According to PBE0-D3(BJ)//ωB97X-D3(BJ), the gas-phase dissociative electron attachment e⁻ + Cu(PF3) → Cu + PF3⁻ (remark: not checked against measurements) has a thermodynamic energy threshold E_thr at 0 K of 0.54 eV.

According to B2GP-PLYP-D3(BJ)//ωB97X-D3(BJ), the gas-phase dissociative electron attachment e⁻ + SiHF3 → SiF3 + H⁻ (remark: not checked against measurements) has a thermodynamic energy threshold E_thr at 0 K of 3.67 eV.